Simulation summary

* SnGeCSi2 [Cm]: r2SCAN ΔH_f 0.39 eV per atom